Formula & Space group & Functional & Remark & Result \\
\hline
Cs$_2$Rb$_2$CdSb$_2$ & R-3m, rhombohedral & r2SCAN+rVV10 & - & mean Bader charge on cesium atoms 0.69 e; mean Bader charge on rubidium atoms 0.74 e; mean Bader charge on cadmium atoms -0.19 e; mean Bader charge on antimony atoms -1.34 e \\
Ca$_2$Rh$_5$GaSi$_2$ & P4/mbm, tetragonal & DFT (r2SCAN) & - & rigidity modulus 59.5 GPa; E 157 GPa; Poisson's ratio σ 0.32; crystal density 7.60 g cm⁻³; hydrostatic bulk modulus 146 GPa; elastic anisotropy (universal index) 0.18 \\
C$_{10}$H$_{16}$BrCuN$_4$Se$_2$ & C2/c, monoclinic & r2SCAN+rVV10 shifted to the HSE06 gap & - & long-wavelength refractive index 1.82; ion-clamped dielectric constant 3.30; 589 nm refractive index 1.87; static electronic birefringence 0.255; Δn(589 nm) 0.296; Abbe number (ν$_d$) 22 \\
Sm(OH)$_2$Br & P2$_1$/m, monoclinic & r2SCAN+rVV10 & 4f levels left out & calculated VBM–CBM gap 4.6 eV \\